First-principles data

## triclinic Ca3Al3N5 in P-1, no. 2, temperature: 600 K
r2SCAN results
phonon frequency below which 50% of the heat is carried for a grain size of 100 nm: 88 1/cm
phonon frequency below which 90% of the heat is carried for a grain size of 100 nm: 451 1/cm

## tetragonal Cu2AlBS4 in I-4, no. 82, electrons as charge carriers
r²SCAN+SOC results
(S²σ/τ)_max at T = 300 K: 9.9 ×10¹⁰ W/(m K² s)
(S²σ/τ)_max at T = 600 K: 29 ×10¹⁰ W/(m K² s)
(S²σ/τ)_max at T = 900 K: 52 ×10¹⁰ W/(m K² s)

## sarcopside ferrous phosphate in P21/c, no. 14, temperature: 600 K
r²SCAN+U results
phonon frequency below which 50% of the heat is carried for a grain size of 100 nm: 69 1/cm
phonon frequency below which 90% of the heat is carried for a grain size of 100 nm: 201 1/cm

## monoclinic KGeH in P21/m, no. 11
r²SCAN+rVV10 results
highest lattice vibrational frequency: 1805 1/cm
highest zone-centre LO frequency: 1796 1/cm
DOS-weighted average phonon frequency ω_av: 432 1/cm
Θ_D from the first moment of the phonon DOS: 828 K
maximum phonon gap width Δω_max: 906 1/cm
vibrational zero-point energy: 80.3 meV atom⁻¹

## Sn3SeS3 in P21/m, at 300 K
r²SCAN+rVV10 results
3rd-order/2nd-order force ratio in percent for thermal displacements with classical statistics: 20
100 × τ_4ph⁻¹/τ_total⁻¹ for heat-carrying modes: 19
Wigner coherence term as a percentage of total κ_L: 15

## YSbS3 in P21/m
r²SCAN+rVV10 results
Y-projected mean phonon frequency: 140 1/cm
Sb-projected mean phonon frequency: 110 1/cm
S-projected mean phonon frequency: 224 1/cm

## orthorhombic BiMnSe2Br in Pnma, no. 62
r²SCAN+rVV10 results
highest lattice vibrational frequency: 228 1/cm
highest zone-centre LO frequency: 228 1/cm
DOS-weighted average phonon frequency ω_av: 116 1/cm
Θ_D from the first moment of the phonon DOS: 222 K
maximum phonon gap width Δω_max: 0 1/cm
vibrational zero-point energy: 21.5 meV atom⁻¹

## tetragonal Ag6GeO4(SO4) in I41/amd, no. 141, electrons as charge carriers
r²SCAN+SOC results
remark: The undoped crystal's own electrons and holes change the coefficient by 10 μV/K or more up to 10¹⁹ per cm³ at 300 K, up to 10²⁰ at 600 K and up to 10²⁰ at 900 K, and the second set's often at heavier doping and lower temperature too. Those values hang on the gap, and on giving electrons and holes the same relaxation time. r2SCAN usually makes a gap too narrow. HSE06 gives these bands a gap of 0.78 eV
thermopower at 900 K for a doping level of 1e+18 cm⁻³: -79 μV/K
thermopower at 900 K for a doping level of 1e+19 cm⁻³: -83 μV/K
thermopower at 900 K for a doping level of 1e+20 cm⁻³: -107 μV/K
thermopower at 900 K for a doping level of 1e+21 cm⁻³: -59 μV/K

## Zr2Co2In in P4/mbm
r2SCAN results
avg. on-site spring constant k of Zr: 134 N/m
avg. on-site spring constant k of Co: 118 N/m
avg. on-site spring constant k of In: 105 N/m

## Hg2P3Cl in C2/c, at 300 K
r2SCAN results
Λ_median of heat-carrying phonons: 10 nm
median speed of heat-carrying phonons: 1.6 km/s
median lifetime of heat-carrying phonons: 7.6 ps

## TiPtSi in Pnma
r²SCAN+SOC results
remark: The undoped crystal's own electrons and holes change the coefficient by 10 μV/K or more up to 10²¹ per cm³ at 300 K, up to 10²¹ at 600 K and up to 10²¹ at 900 K, and the second set's often at heavier doping and lower temperature too. Those values hang on the overlap, and on giving electrons and holes the same relaxation time. HSE06 gives these bands no gap
undoped Seebeck coefficient at 300 K in the density-of-states scattering model: -31 μV/K
undoped Seebeck coefficient at 600 K in the density-of-states scattering model: -34 μV/K
undoped Seebeck coefficient at 900 K in the density-of-states scattering model: -25 μV/K

## rhombohedral Rh3Tl2S2 in R-3m, no. 166
r2SCAN results
ρ(300 K): 91 μΩ·cm